Crystal, Case, Theory, Remark, Result
"Sr-doped polar orthorhombic (Pca2_1) HfO2 with Sr on 3.12% of cation sites, compensating vacancies on 1.56% and uncompensated vacancies on 3.12% of the O sites", "zero pressure, one Hf31SrO61 SQS", LDA, not checked against measurements, a-axis length 5.192 Å; b-axis lattice constant 4.975 Å; unit-cell parameter c 5.005 Å
the reaction CH3CH* → CH3* + CH* on Al-terminated D023-ZrAl3(110), -, harmonic transition-state theory on optB88-vdW//rev-vdW-DF2, the same calculation in rev-vdW-DF2 missed its lab check on barriers, "log10(k_1/s⁻¹), forward step, T = 200 °C -5.5; log10(k_1/s⁻¹), forward step, T = 300 °C -2.3; log10(k_1/s⁻¹), forward step, T = 400 °C 0.1; log10 of the backward rate constant in site⁻¹ s⁻¹ at 300 °C and unit coverages -2.8"
reaction [Sr(H2O)9]²⁺ + Br⁻ ⇌ [SrBr(H2O)6]⁺ + 3 H2O in aqueous solution, -, r²SCAN-D4/SMD//B3LYP-D4 with no outer waters, the same calculation in ωB97M-V/SMD missed its lab check; the method's mean absolute error on like measurements is 10.1 log units, common logarithm of the equilibrium binding constant at 25 °C 2.1
NH2 adsorbed on Rh(211) precovered with 1.7 hfac per nm², "1.78 nm² cell, hfac: hexafluoroacetylacetonate", RPBE//rev-vdW-DF2, the same calculation in rev-vdW-DF2 missed its lab check on clean surfaces; the layer has a lower arrangement that the search missed; the search may have missed a lower arrangement of the layer; the clean surface's cell may differ in width, weakening of adsorption relative to the clean surface (positive if weaker) -0.07 eV